First-principles data

crystal & symmetry & system & theory & remark & E$_{f}$ [eV] \\
\hline
ScAlN$_{2}$ & #12 & neutral vacant nitrogen site (next to 4 Al and 2 Sc), 32-atom supercell, referenced to the pure elements & PET-OMat-S (machine-learned potential) & - & 3.6 \\
AgAl$_{3}$ & #123 & neutral aluminum self-interstitial, in-plane strain: -1% biaxial, plane: (001), cell size: 32 atoms, μ_Ag at the Ag-rich limit & PET-OMat-S (machine-learned potential) & - & 2.7 \\
SiGe & #15 & neutral vacant germanium site, Si-rich limit, 64-atom supercell & LDA & doubtful: it includes the strain energy of another functional's geometry & 3.3 \\
CuInGeS$_{4}$ & #82 & neutral copper-on-germanium antisite, 35-atom supercell, referenced to the pure elements & GGA-PBE & - & 2.2 \\
Mg$_{2}$ZnO$_{3}$ & #164 & neutral vacant oxygen site (next to 6 Mg), biaxially strained by +1.2% in the (0001) plane ({111} in cubic notation), cell of 24 atoms, elemental reference states & GGA-PBE & - & 6.6 \\
rock-salt AlAs & Fm-3m & neutral As vacancy, 54-atom cell, Al-rich & LDA & doubtful: it includes the strain energy of another functional's geometry & 0.6 \\
Al$_{2}$CS & #166 & neutral vacant sulfur site, 28-atom supercell, referenced to the pure elements & MACE-MPA-0 (machine-learned potential) & - & 2.0 \\
Ge$_{7}$Si & #160 & neutral vacant germanium site (site 3 of 7), Ge-rich limit, 32-atom supercell & MACE-MPA-0 (machine-learned potential) & - & 1.7 \\